Simulation summary

[r2SCAN meta-GGA] Sc3AlN2 (P63/mmc), S substituting for N, 1 in 16: lattice constant a = 3.224 Å, lattice constant c = 19.74 Å, mean distance from the doped site to its 6 nearest neighbours = 2.402 Å, change in volume per atom = 1.944 %
[PET-MAD-S 1.6 (machine-learned potential)] CuSScSe₂Sr (Cmcm): shear modulus (Hill average) = 36.02 GPa, Young's modulus (Hill average) = 89.79 GPa, Poisson's ratio (Hill average) = 0.246, longitudinal speed of sound in a polycrystal = 4.663 km/s, transverse speed of sound in a polycrystal = 2.705 km/s, elastic Debye temperature = 320.4 K
[DFT (PBEsol)] Mo₄Pd₄VW₇ (I4mm): volume = 15.1 Å³ per atom
[PET-OMAD-S (machine-learned potential)] AuNb₅Pd₄ (P4/mmm) (remark: without LO-TO splitting): top optical phonon = 210 cm⁻¹
[r2SCAN+rVV10] AuCu₂Zn (I4̄m2): energy of formation = -0.13 eV per atom
[r2SCAN meta-GGA] N₅TaW₄ (P6̄m2), neutral missing nitrogen atom (site 3 of 3), 40-atom supercell: mean outward shift of the defect site's first shell of neighbours = -0.047 Å, largest shift of a host atom = 0.091 Å
[r2SCAN meta-GGA] Bi₂ClGdO₄ (P4/mmm), bismuth-site tin, doped with 12.5% tin and biaxially strained by -3% in the (001) plane: net spin moment of the cell = 27 μB, largest spin moment on one atom = 6.870 μB
[DFT (PBEsol)] Ni₂P₃Ti₄ (010) (Amm2), 16.1 Å thin film: density of states within about 0.2 eV of the Fermi level = 0.624 states/eV per atom
[MS1] BaLa5S8 (I-4), neutral Ba-on-La antisite (site 1 of 2), 28-atom cell: density of states within about 0.4 eV of the Fermi level = 0.536 states/eV per atom
[AM05] CdMgSTe (112̄0) (R3m), 4.3 Å thin film: electron affinity = 2.92 eV
[r2SCAN+SOC] NTa₃Zn₂ (P4₁32), tantalum-site niobium, 1-in-12 replacement: substitution energy = -0.13 eV
[HSE06 hybrid DFT] NiRh₅ (110) (P4/mmm), 5.7 Å thin film: work function = 4.91 eV
[HSE06 hybrid DFT] Na2Tl3Br5, (100) film, about 13 Å thick (on the ordered crystal's own axes): electron affinity = 2.70 eV
[HSE06 hybrid DFT] LaRu₂Sb₂ (P4/nmm), neutral missing ruthenium atom (5-fold site), 30-atom supercell: density of states within about 0.4 eV of the Fermi level = 0.436 states/eV per atom
[r2SCAN meta-GGA] zinc-blende BP: calculated band gap = 1.44 eV [lab value: band gap 2.1 eV (indirect)]
[DFT (PBEsol)] Ba2SnTe3 (P-3m1), (11-20) surface, 4.8 Å film: surface energy = 0.34 J/m²